DFT results

- hydroxylated (101) face of α-cristobalite SiO2 with 4.9 OH nm⁻² present as single silanols, band of the bend of OH bonded to Ru (one mode per cell) at the reacting site after the step O-Ru(C5H5)* + H2O → O-Ru(OH)* + CpH (earlier: RuCp2 binds at O-H and loses Cp as CpH), cell area 1.6 nm²: rev-vdW-DF2 (remark: not checked against measurements; the product may have lower forms) absolute IR intensity A per cell (E-field perpendicular to the surface) 43 km/mol